DFT results

TaMnIrRh (#119)
functional: LDA
electronic DOS in a window of about ±0.4 eV centered on the Fermi energy: 0.877 states/eV per atom
largest local magnetic moment (spin contribution): 2.199 μ_B

Y3MnAl3SiGe (#174), FM spin arrangement
functional: LDA
electronic DOS in a window of about ±0.4 eV centered on the Fermi energy: 0.543 states/eV per atom
spin polarisation near the Fermi level: -48.29 %
largest local magnetic moment (spin contribution): 1.755 μ_B

Sr2NiO4 (I4/mmm), spins ferromagnetic
functional: r²SCAN
electronic DOS in a window of about ±0.4 eV centered on the Fermi energy: 0.762 states/eV per atom
largest local magnetic moment (spin contribution): 0.401 μ_B

CuWS4 (#13), at 6 gigapascals
functional: r2SCAN+SOC
electronic DOS in a window of about ±0.4 eV centered on the Fermi energy: 0.467 states/eV per atom

SrAg2AuGa4 (#139)
functional: v2-sregTM
electronic DOS in a window of about ±0.4 eV centered on the Fermi energy: 0.409 states/eV per atom

In8N3As4Bi (#156)
functional: HSE
electronic DOS in a window of about ±0.4 eV centered on the Fermi energy: 0.096 states/eV per atom

Nb2RuIrO8 (Imm2), +1.5% biaxial strain in the (001) plane, other dimensions held
functional: LDA
electronic DOS in a window of about ±0.4 eV centered on the Fermi energy: 0.353 states/eV per atom
spin polarisation near the Fermi level: -9.45 %
largest local magnetic moment (spin contribution): 0.343 μ_B
strain-induced change in total energy: 9.314 meV atom⁻¹
average of the two in-plane principal stresses (tension taken as positive): 8.866 GPa

CaMg2Hf9P3 (#164)
functional: r²SCAN
electronic DOS in a window of about ±0.4 eV centered on the Fermi energy: 0.604 states/eV per atom

FePt4PdP (#123)
functional: r²SCAN
electronic DOS in a window of about ±0.4 eV centered on the Fermi energy: 0.376 states/eV per atom
largest local magnetic moment (spin contribution): 3.612 μ_B

PdNi6Au3Sn2 (P-3m1)
functional: vdW-DF
electronic DOS in a window of about ±0.4 eV centered on the Fermi energy: 0.789 states/eV per atom

Ti2Al3Pt3 (R-3m)
functional: WC
remark: doubtful: the average over energy may be far from the value at the Fermi level itself, and can even change the other way
electronic DOS in a window of about ±0.4 eV centered on the Fermi energy: 0.643 states/eV per atom

WPt3Se8 (#12)
functional: rSCAN
electronic DOS in a window of about ±0.4 eV centered on the Fermi energy: 0.346 states/eV per atom